DFT results

Formula; Symmetry; Theory; Result
Au4Zn4Sn intermetallic; I4/m; DFT (r2SCAN); "n(Sn 5p) per atom summed over filled states 3.1; Sn 5p-band center vs. EF (occupied states) -3.48 eV"
Cu3Mg2SbO6; R-3c; DFT (r2SCAN); "average Bader charge of Cu 0.58 e; average Bader charge of Mg 1.76 e; average Bader charge of Sb 3.01 e; average Bader charge of O -1.38 e"